First-principles data

α-cristobalite SiO$_2$(101) with a single-silanol density of 4.9 nm⁻², reaction O-SiMe2Cl* + NH3 → O-SiMe2(NH2)* + HCl (co-reactant's ligand exchange; following O-H* + SiMe2Cl2 → O-SiMe2Cl* + HCl; the grafted Si is bonded to one O of the surface), 1.63 nm² cell by transition-state theory on HSE06-D3(BJ)//r2SCAN+rVV10 (remark: r2SCAN+rVV10 missed its lab check on barriers; a higher saddle may lie on the way; the products lie above the transition state) => log10 of the gas-surface reaction rate per available site (s⁻¹) at a reactant partial pressure of 1 Torr and 100 °C -2.7, log10 of the gas-surface reaction rate per available site (s⁻¹) at a reactant partial pressure of 1 Torr and 200 °C -1.9, log10 of the gas-surface reaction rate per available site (s⁻¹) at a reactant partial pressure of 1 Torr and 300 °C -1.4, log10 of the gas-surface reaction rate per available site (s⁻¹) at a reactant partial pressure of 1 Torr and 400 °C -1.0, lg(k/s⁻¹) for passage over the barrier from the adsorbed state at 100 °C -0.6, lg(k/s⁻¹) for passage over the barrier from the adsorbed state at 200 °C 2.0